DFT results

slab model of the monoclinic ZrO₂ (001) surface (P21/c, free-standing, 12 cation layers), bare
functional: one-shot HSE06 on r2SCAN+rVV10 orbitals and geometries
remark: not checked against measurements
γ_surf (mean of both faces): 1.48 J/m2
relative energy ΔE referenced to monoclinic P21/c bulk: 206.2 meV per cation

slab model of the monoclinic HfO₂ (1̄01) surface (P21/c, free-standing, 8 cation layers), at +3% biaxial strain, bare
functional: PBEsol on r2SCAN+rVV10 geometries
remark: not checked against measurements
γ_surf (mean of both faces, relative to the equally strained crystal): 1.33 J/m2
energy with respect to strain-free monoclinic bulk (P21/c): 456.1 meV per cation
energy of the equally strained parent crystal relative to the unstrained bulk monoclinic (P21/c) phase: 75.0 meV per cation
abs(E_vac(top face) − E_vac(bottom face)): 0.00 eV

Al3Ti (space group I4/mmm), (101) surface, outer planes as cut: Ti/Al/Al/Al at depths of 0.0/0.9/1.8/2.6 Å, axes: 3.8 × 3.8 × 8.6 Å
functional: rev-vdW-DF2
remark: not checked against measurements
γ_surf (at mid-range chemical potentials): 2.81 J/m2
γ_surf (Al-poor limit): 2.62 J/m2
γ_surf (Al-rich limit): 3.01 J/m2

Ru (space group P63/mmc), (1 1 -2 14) surface, unreconstructed, vicinal to (0001)
functional: r2SCAN+rVV10 on rescaled PBEsol geometries
remark: not checked against measurements
γ_surf: 3.53 J/m2

freestanding (110)-oriented film of rocksalt AlN (Fm-3m, 9 cation layers thick), bare
functional: r2SCAN+rVV10
remark: not checked against measurements
γ_surf (mean of both faces): 3.82 J/m2
E − E_bulk(wurtzite, P63mc): 897.6 meV per cation
energy of the crystal that it was cut from relative to the bulk wurtzite (P63mc) phase: 289.1 meV per cation
abs(E_vac(top face) − E_vac(bottom face)): 0.02 eV

isolated slab with 3 metal-atom layers built from bulk ferroelectric Pca21 Hf₀.₅Zr₀.₅O₂ in the (001) orientation, polar axis c, Hf and Zr in alternate planes, with 1 × (OH⁻ added on the positive face and H⁺ added on the negative face) per 26 Å² cell
functional: PBEsol on r2SCAN+rVV10 geometries
remark: not checked against measurements
γ_surf (mean of both faces, relative to the crystal and free H2O at 0 K): 1.19 J/m2
relative energy (references: bulk monoclinic P21/c and free H₂O, 0 K): 711.4 meV per cation
parent bulk phase energy with the monoclinic (P21/c) bulk set to zero: 55.8 meV per cation
formation energy per pair of surface charges from the clean film and H₂O (negative when energetically favoured): -3.255 eV

anatase TiO₂ (001) (bulk I41/amd, free-standing slab, 10 cation layers), bare
functional: PBEsol on r2SCAN+rVV10 geometries
remark: not checked against measurements
γ_surf (mean of both faces): 1.10 J/m2
abs(E_vac(top face) − E_vac(bottom face)): 0.01 eV

a free-standing (100) film of 6 cation layers cut from cubic (fluorite, Fm-3m) CeO2, with 1 H2O taken up on each face per 29 Å² cell
functional: r2SCAN+rVV10
remark: this method missed its lab check
γ_surf (mean of both faces, relative to the crystal and free H2O at 0 K): 0.93 J/m2
E_ads per H₂O on the clean slab (negative if exothermic): -1.814 eV

Ti (space group P63/mmc), (0001) surface, unreconstructed
functional: RPBE on rescaled PBEsol geometries
remark: not checked against measurements
γ_surf: 1.84 J/m2
measured: Ti (Im-3m): mean surface energy = 1.7 J/m² (high temperature, near melting point)

unsupported slab model of β-Ga₂O₃(010) built from 10 cation layers of the C2/m crystal, indexed on a 12.2 × 3.0 × 5.8 Å cell, at +2% biaxial strain, bare
functional: r2SCAN on r2SCAN+rVV10 geometries
remark: not checked against measurements
γ_surf (mean of both faces, relative to the equally strained crystal): 1.50 J/m2
energy relative to the bulk β (C2/m) phase without strain: 354.7 meV per cation
energy of the equally strained crystal that it was cut from relative to the bulk β (C2/m) phase without strain: 18.1 meV per cation
abs(E_vac(top face) − E_vac(bottom face)): 0.00 eV

a free-standing (100) film of 9 cation layers cut from rock salt (Fm-3m) MgO, bare
functional: PBEsol on r2SCAN+rVV10 geometries
remark: not checked against measurements
γ_surf (mean of both faces): 1.00 J/m2
energy relative to the bulk rock salt (Fm-3m) phase: 121.4 meV per cation
abs(E_vac(top face) − E_vac(bottom face)): 0.00 eV

NiAl (space group No. 221), (2 1̄ 1) surface plane, unreconstructed, vicinal to Al-ended (100), second lowest-energy edge termination in PBEsol at midway chemical potentials, whose least coordinated atom is Ni with 8 neighbours, with 1 fewer Al atom per period than the crystal and its terraces would have
functional: LDA on rescaled PBEsol geometries
remark: not checked against measurements
γ_surf (chemical potentials midway between the pure elements' limits): 2.29 J/m2